Formula; Space group; Theory; Result
BaCuO2Br; Cmcm; DFT-r2SCAN; atomic volume 22 A^3/atom
Mg5Hf; P4/mmm; DFT-r2SCAN; "zz component of the Hf electric-field-gradient tensor in its principal axis system 14.9 ×10²¹ V/m²; quadrupole asymmetry parameter for hafnium 0.00; Hf NQCC (absolute value) 1213 MHz; highest Hf NQR frequency 260 MHz"
La2CoGaO6; R-3; r2SCAN+U; "zz component of the O electric-field-gradient tensor in its principal axis system 8.17 ×10²¹ V/m²; quadrupole asymmetry parameter for oxygen 0.07; O NQCC (absolute value) 5.06 MHz; highest O NQR frequency 1.52 MHz"
Zr2TiRh5; Pbam; DFT-r2SCAN; "lightness in the CIE L*a*b* color space 77; a* coordinate in CIELAB color space 0.00; color parameter b* 2; chroma in the CIE L*a*b* colour space 2"